Simulation summary

InSiTe3 (space group #162), Ca substituting for In, 1 in 6 / HSE / theoretical width of the largest electronic gap close to EF: 1.083 eV / theoretical HOMO-LUMO gap: 0.000 eV
BaHgAsF (space group P4/nmm), (100) surface, 8.9 Å film / GGA-PBEsol / γ_surf: 0.53 J/m2
BaZnGa (space group #62), neutral native Zn interstitial, 24-atom cell / r²SCAN / density of states within about 0.4 eV of the Fermi energy: 0.515 states/eV per atom
Ti5Ge3 (space group P-31m) / r²SCAN / density of states within about 0.4 eV of the Fermi energy: 0.676 states/eV per atom
vanadium diselenide (space group #64) / r2SCAN+D3(BJ) / net spin moment: 0.33 μ_B/atom
Zr3In (space group #194) / HSE (remark: doubtful: the average over energy may be far from the value at the Fermi level itself, and can even change the other way) / density of states within about 0.4 eV of the Fermi energy: 0.676 states/eV per atom
SrCaCo4Ga3B (space group #5) / MACE-MPA-0 (machine-learned potential) / volume: 16.9 Å3/atom
Ti2Mo3 (space group #12) / GGA-PBEsol / density of states within about 0.2 eV of the Fermi energy: 1.042 states/eV per atom
Ti2MoAl3 (space group #65), (100) slab, 4.1 Å film / HSE / E_vac − EF: 4.37 eV
Zr2CoZn (space group #123), Mg substituting for Zn, 1 in 8 / GGA-PBEsol / density of states within about 0.4 eV of the Fermi energy: 0.793 states/eV per atom / total spin magnetic moment of the cell: 0.001 μ_B / maximum local spin moment: 0.926 μ_B
BiIn3Se6 (space group #11), Pb substituting for In (site 2 of 3), 1 in 12 / r²SCAN / theoretical width of the largest electronic gap close to EF: 0.705 eV / theoretical HOMO-LUMO gap: 0.000 eV
TiNbSi (space group #46) / HSE (remark: doubtful: it includes the strain energy of another functional's geometry) / enthalpy of formation: -0.75 eV atom⁻¹
Nb3W2Mo (space group P4/mmm) / GGA-PBEsol / density of states within about 0.4 eV of the Fermi energy: 0.695 states/eV per atom
Cu5AlP (space group #123), neutral Al vacancy, 28-atom cell / r²SCAN / average outward breathing displacement of the defect's nearest neighbours: 0.024 Å / greatest distance moved by any host atom: 0.062 Å
CaZn2GaSi (space group I-4m2) / PET-OMat-S (machine-learned potential) / minimum optical phonon frequency ω_min at the Γ point (imaginary modes negative): 59.15 cm^-1
Hg6TeSSe4 (space group #8) / r²SCAN / volume: 30.0 Å3/atom
Sc2Ag2C (space group #166) / HSEsol / theoretical band gap: 0.00 eV
Zr2Pd9Zn (space group #123) / r2SCAN+SOC / density of states within about 0.4 eV of the Fermi energy: 0.461 states/eV per atom
ScTa2Ru (space group Immm), (010) surface, 9.0 Å film / DFT-LDA / density of states within about 0.2 eV of the Fermi energy: 0.894 states/eV per atom
NbPd, (101) film, about 9 Å thick ({111} on the underlying cubic axes) / r²SCAN / E_vac − EF: 4.66 eV
Ti4C2PSe (space group #187), Ge substituting for C, 1 in 8 / r2SCAN+D3(BJ)-ATM / density of states within about 0.4 eV of the Fermi energy: 0.414 states/eV per atom
TaNb2MoS8 (space group #1) / rVV10 / a-axis length: 3.335 Å / cell parameter along the b axis: 5.786 Å / c lattice constant: 12.74 Å
LaPtRhGe2 (space group #129), (100) slab, 6.4 Å film / r²SCAN / density of states within about 0.2 eV of the Fermi energy: 0.698 states/eV per atom
NbCo (space group #62), (010) slab, 5.9 Å film / r2SCAN+rVV10 / density of states within about 0.2 eV of the Fermi energy: 0.989 states/eV per atom
ordered Ba0.5Sr1.5Si3 (space group #38) / GAM (remark: doubtful: it includes the strain energy of another functional's geometry) / mixing energy relative to Sr2Si3 and Ba2Si3 in the Cmcm structure: 3.560 meV per atom
Co3Cu2Al2 (space group #160), (11-20) slab, 3.9 Å film / N12 / E_vac − EF: 3.96 eV
Ta2WMo3N4 (space group #99), (110) slab, 8.5 Å film / HSE (remark: doubtful: it includes the strain energy of another functional's geometry) / γ_surf: 2.30 J/m2
ordered Zr0.5Ti0.5Mn2 (space group #164) / CHGNet 0.3.0 (machine-learned potential) / volume: 13.5 Å3/atom
ordered Hg0.5Zn0.5S (space group #33), P substituting for S (site 1 of 2), 1 in 16 / optB88-vdW / theoretical width of the largest electronic gap close to EF: 0.735 eV / theoretical HOMO-LUMO gap: 0.000 eV
SrFeRhAs2 (space group I-4m2), (100) surface, 7.9 Å film / GGA-PBEsol (remark: doubtful) / theoretical band gap: 0.00 eV
Mn2CoSn (space group F-43m), Fe substituting for Sn, 12.5% Fe / PBEsol+DMFT / largest persistent d-electron local moment in the paramagnet: 3.482 μ_B / largest equal-time local magnetic moment of any d shell: 3.640 μ_B
γ-silicon nitride (space group #227), Pt substituting for Si (6-fold site), 16.7% Pt / HSE / theoretical width of the largest electronic gap close to EF: 3.595 eV / theoretical HOMO-LUMO gap: 3.595 eV; vs measured: undoped Si3N4 (γ, spinel, Fd-3m): band gap = 5.05 eV (direct)